ThRuTe [F-43m] / HSE06 / calculated E_gap: 0.7 eV
Ca3Ge13Pt4 [Pm-3n, #223] / r2SCAN / cell volume per atom: 19 Å3/atom
Cu4HfSi2 [P42/mnm, #136] / r2SCAN / calculated E_gap: 0.0 eV
LiO4Tc [F-43m, #216] / HSE06 / calculated E_gap: 5.1 eV
Sr4Sb6O19 [I23] / r2SCAN+rVV10 / density: 5.65 g/cm^3 / E_hull (compound itself excluded from the hull): 31 meV/atom / atomisation energy per atom: 4.92 eV atom⁻¹
(1 3 -1) Ni2PtSi6 surface [C2/c, #15], ISPIN = 1 / r2SCAN / vacuum work function: 4.6 eV
(1 0 0) β-Hf surface / r2SCAN / surface energy σ: 1.6 J/m^2
Mg11Ni24O36V [Cmmm, #65] / r2SCAN+U / shear modulus: 116 GPa / elastic modulus (E): 290 GPa
CaMg2P2 [P-3m1, #164] / HSE06 / valence band complexity factor Nv*K* from HSE06: 1.4 / mh* in the lightest direction (HSE06): 0.23 mₑ / largest eigenvalue of the HSE06 hole effective mass tensor: 1.13 mₑ / smallest HSE06 direct gap between the top two valence bands near the band edge: 0.05 eV / assured hole Fermi surface complexity factor (HSE06): 1.4 / assured HSE06 hole DOS effective mass: 0.61 mₑ
Al8CsLaMg8N16Sr2 [I4/m, #87] / r2SCAN / cell volume per atom: 13 Å3/atom
Nb2O3V [P4/mmm, #123] / r2SCAN / largest atom-resolved magnetic moment: 1.30 μB / magnetization: 0.00 T / absolute DOS spin polarization at EF: 0.00 % / min(E_non-FM) − EFM: -4 meV per magnetic atom
La2O5Os [I4/m, #87] / PBEsol / bulk modulus: 143 GPa